DFT results

1. In₃N₂P in R3, neutral P vacancy (V_P) (site 1 of 2), 24-site supercell, all Δμ = 0 relative to the elemental phases: rev-vdW-DF2 (remark: doubtful: it includes the strain energy of another functional's geometry) formation enthalpy 1.29 eV
2. MoIr₂Al in P4/mmm, (110) surface, 4.0 Å thick: PBEsol+DMFT maximum PM-phase persistent d-shell moment 0.147 Bohr magnetons, largest instantaneous d-shell moment m_inst 1.782 Bohr magnetons, quasi-particle mass in units of the bare band mass 1.057
3. Ni₂ZnPb₄ in C2/m: PBEsol+DMFT theoretical energy band gap 0.00 eV
4. TaPd in P4/nmm, Li atom occupying a Pd lattice site (Li_Pd), substituted fraction x = 1/16: r²SCAN mean density of states in a window of roughly ±0.4 eV centred on E_F 0.604 states/eV per atom
5. Ir2CuZn5 in I4/mmm, Rh substituting for Ir, 1 in 8: GGA-PBEsol mean density of states in a window of roughly ±0.4 eV centred on E_F 0.341 states/eV per atom
6. RaAgPoF in P4/nmm, (100) surface, 9.4 Å thick: GGA-PBEsol EA 2.92 eV
7. SrZnGa in Imm2, (010) surface, 11.3 Å thick: HISS (remark: doubtful: it includes the strain energy of another functional's geometry) surface energy 0.85 J m-2
8. HfZrSSe₃ in Cm: PET-OMat-S+D3(BJ) (machine-learned potential) formation enthalpy -1.43 eV per atom